Within HSE06, a regular Si-Si bond with added 2 F near the interface of Si₄O₅N₂ on Si(001) (0.1 Å into the amorphous Si4O5N2 from interface 2) (remark: one site in one model; a lower state of another sort isn't counted; not checked against measurements) is found to have a passivation reaction energy (negative if exothermic) exchanging atoms with F2 molecules (Fermi level at mid-gap of Si) of -6.83 eV and a passivation reaction energy (negative if exothermic) from 2 HF, releasing H2 (Fermi level at mid-gap of Si) of -1.02 eV.

Within HSE06+D3(BJ), a (V_O + 2F) defect near the interface of amorphous HfO₂ with a MoS₂ monolayer (1.1 Å into the amorphous HfO2 from interface 1) (remark: one site in one model; the defect moves or rebonds away from this site; a lower structure may be missing; not checked against measurements) is found to have a passivation reaction energy (negative if exothermic) exchanging atoms with F2 molecules (Fermi level at mid-gap of monolayer MoS2) of -6.15 eV and a passivation reaction energy (negative if exothermic) from 2 HF, releasing H2 (Fermi level at mid-gap of monolayer MoS2) of -0.34 eV.